compound & case & method & remark & result \\
\hline
amorphous Ga-Zn oxide (Ga:Zn = 1:2) & O atom (bonded to 1 Ga and 3 Zn; 3.17 Å from the defect) at interstitial H (charge +1; as a hydroxyl; nearest metals Ga at 2.4 Å, Zn at 2.5 Å, Zn at 2.5 Å, Zn at 2.6 Å and Zn at 2.8 Å) & r2SCAN meta-GGA & such values missed their lab check; a learned potential made the glass; includes a lasting rearrangement of the glass & ¹⁷O NMR quadrupolar coupling parameter C_Q 1.61 MHz; asymmetry parameter of the nuclear quadrupole interaction 0.75 \\
amorphous InGaZnO$_{4}$ (a-InGaZnO$_{4}$) & O atom (bonded to 1 In, 1 Ga and 1 Zn; 2.33 Å from the defect) at interstitial H (charge +1; as a hydroxyl; nearest metals Ga at 2.4 Å, Zn at 2.4 Å, Zn at 2.5 Å, Zn at 2.8 Å and Ga at 2.9 Å) & r2SCAN meta-GGA & such values missed their lab check; a learned potential made the glass & ¹⁷O NMR quadrupolar coupling parameter C_Q 4.96 MHz; asymmetry parameter of the nuclear quadrupole interaction 0.50 \\
amorphous multicomponent oxide with In, Ga and Zn cations in a mole ratio of 4:1:1 & O atom (bonded to 3 In and 1 Zn at 1.93 to 2.49 Å), quenched sample no. 4, free of defects & LAK on r²SCAN geometries & such values missed their lab check; a learned potential made the glass & ¹⁷O NMR quadrupolar coupling parameter C_Q 1.33 MHz \\
Ga-Zn-O in the amorphous phase (Ga:Zn at. ratio 5:1) & O atom (bonded to 3 Ga at 1.79 to 1.91 Å), quenched sample no. 2, free of defects & HSE06 on r²SCAN geometries & such values missed their lab check; a learned potential made the glass & ¹⁷O NMR quadrupolar coupling parameter C_Q 5.34 MHz \\